Calculations on the reaction [C8H17O3P]H* + MoO2Cl2 → [C8H17O3P]MoO2Cl* + HCl at a full inhibitor layer of octylphosphonic acid (bound by OctPO3H2 + OH* → PC8H18O3* + H2O; 4.1 per nm²) on amorphous SiO2 surface bearing 4.1 OH groups per nm² (1.45 nm² supercell, gas pressure 10 Pa) with transition-state theory on r²SCAN+rVV10 (remark: not checked against measurements; an unconfirmed saddle; one patch of a glass that a learned potential made; the slab has a lower form; with estimated vibrations) yield a Arrhenius activation energy of the reaction from the adsorbed state (400 °C) of 0.70 eV, a log10 of the prefactor of the reaction from the adsorbed state in s⁻¹ (400 °C) of 11.5, a log10 of the rate constant of the reaction from the adsorbed state in s⁻¹ (400 °C) of 6.3 and a log10 of the reaction probability per collision (400 °C) of -7.9.

With transition-state theory on HSE06-D3(BJ)//r²SCAN+rVV10, we obtain for the reaction O-H* + Si2H6 → O-SiH2(SiH3)* + H2 on amorphous HfO2 surface bearing 6.7 OH groups per nm² (1.19 nm² supercell, gas pressure 10 Pa) (remark: r2SCAN+rVV10 missed its lab check on sticking probabilities; one patch of a glass that a learned potential made) a Arrhenius activation energy of the reaction from the adsorbed state (250 °C) of 0.69 eV, a log10 of the rate constant of the reaction from the adsorbed state in s⁻¹ (250 °C) of 4.1, a log10 of the reverse rate constant in s⁻¹ (250 °C) of 4.5 and a log10 of the reaction probability per collision (250 °C) of -4.6.